DFT results

The (010) surface plane of molybdenum diarsenide (MoAs$_{2}$) [C2/m] (8.2-Å-thick slab) was studied in LDA (remark: doubtful: it includes the strain energy of another functional's geometry), where its surface energy equals 1.77 J/m². the SrAs(100) surface [Immm] (6.9-Å-thick slab) was studied in HISS, where its calculated smallest direct gap equals 0.708 eV. Within HSE12, the Zn$_{3}$Mg$_{3}$S$_{5}$Se(010) surface [Cm] (11.8-Å-thick slab) is found to have an ionization potential of 6.96 eV. Within HISS, orthorhombic CeGaO3 [Pnma, #62] is found to have a net moment of 0.20 μB per atom.